First-principles data

4H-SiC (P63mc) at a substitutional As doping level of 3.8×10²⁰/cm³ (0.781% of C lattice sites), periodic array of neutral dopants, site beside 4 Si (hexagonal), at the undoped r2SCAN lattice, site symmetry 3m
functional: r2SCAN
remark: not checked against measurements; another form is close in energy, and other methods may prefer it
mean nearest-neighbor distance of As: 2.197 Å
shortest nearest-neighbor distance of As: 2.193 Å
longest nearest-neighbor distance of As: 2.208 Å
displacement of As from the lattice site: 0.00 Å
mean nearest-neighbor distance of the replaced atom in the undoped host: 1.886 Å
mean linear lattice strain if the cell were freed: 0.195 %

2H-MoSe2 (P63/mmc) with As on 1% of the Se sites (3.2×10²⁰ cm⁻³), bulk layered crystal, periodic array of neutral dopants, at the undoped r2SCAN+rVV10 lattice, site symmetry 3m
functional: r²SCAN+rVV10
remark: not checked against measurements
mean nearest-neighbor distance of As: 2.542 Å
displacement of As from the lattice site: 0.03 Å
mean nearest-neighbor distance of the replaced atom in the undoped host: 2.530 Å

crystalline silicon (Fd-3m) with 7.7×10²⁰ cm⁻³ of arsenic impurities occupying 1.56% of the lattice sites, periodic array of neutral dopants, at the undoped r2SCAN lattice, site symmetry -43m
functional: r2SCAN
remark: not checked against measurements
mean nearest-neighbor distance of As: 2.425 Å
displacement of As from the lattice site: 0.00 Å
mean nearest-neighbor distance of the replaced atom in the undoped host: 2.357 Å